Crystal  Space group  Method  Remark  net spin moment [Bohr magnetons per atom]
Zn2YbP2  P-3m1  r²SCAN  -  0.00
LuNH3I3  Pm  r²SCAN+D3  -  0.00
InTlCl2  Pmma  r²SCAN+rVV10  -  0.00
lithium tungsten oxide  I-4  r²SCAN  -  0.00
AgTmS2  I41md  r²SCAN+rVV10  4f moments left out  0.00
Cs2SbF7  Fm-3m  r²SCAN  -  0.00
NaBeAs  P-6m2  r²SCAN+rVV10  -  0.00
Tl3Lu  Pm-3m  r²SCAN  -  0.00
InNi2Y2  Cmmm  r²SCAN+rVV10  -  0.00
Ti2CN  Pmmn  r²SCAN  -  0.00
ThPN3  Pm-3m  HSE06  -  0.00
GaAsH2Br2  C2221  r²SCAN  -  0.00
NbZrSi  Pnma  r²SCAN  -  0.00
NaSbSe2  R-3m  r²SCAN+rVV10  -  0.00
Pb2GeS4  C2/c  r²SCAN+rVV10  -  0.00
HgLiSeBr  Pmm2  HSE06  -  0.00